thermal atomic layer deposition of NiSi on Ni/Si-terminated NiSi(111) using Ni(Me-amd)2 followed by SiH3N(CH3)2, doses: 10 Pa for 2 s then 100 Pa for 10 s, with 5 s purges, Me-amd: N,N'-dimethylacetamidinate by a mean-field microkinetic model on r2SCAN+rVV10//rev-vdW-DF2 (worse than guessing on published processes) (remark: this model missed its lab check; growth from the precursor alone may be false; the precursor already loosens a ligand as it lands; the model has no sink for the precursor's carbon, so any that stays limits growth; saturation is unsure, as dense layers rebuild the surface; no growth of NiSi, with solid C favoured; that may be false, as this functional puts deposition too far uphill) => net number of Ni atoms deposited per unit area per cycle at 100 °C 0.00 atoms/nm², net number of Si atoms deposited per unit area per cycle at 100 °C 0.00 atoms/nm²
AB-type thermal ALD process for NiSi2 (A = Ni(Me-amd)2, B = Si3H8) on NiSi2(111) with Si termination, doses: 10 Pa for 2 s then 100 Pa for 10 s, with 5 s purges, Me-amd: N,N'-dimethylacetamidinate by a mean-field microkinetic model on r2SCAN+rVV10//rev-vdW-DF2 (worse than guessing on published processes) (remark: this model missed its lab check; growth from the precursor alone may be false; the precursor already loosens a ligand as it lands; the model has no sink for the precursor's carbon, so any that stays limits growth; saturation is unsure, as dense layers rebuild the surface; unlimited, CVD-like growth from an endless supply of gas, with solid C favoured; the amount may depend on the film's assumed reach) => net number of Ni atoms deposited per unit area per cycle at 300 °C 43 atoms/nm², net number of Si atoms deposited per unit area per cycle at 300 °C 86 atoms/nm², net number of Ni atoms deposited per unit area per cycle at 400 °C 53 atoms/nm², net number of Si atoms deposited per unit area per cycle at 400 °C 110 atoms/nm²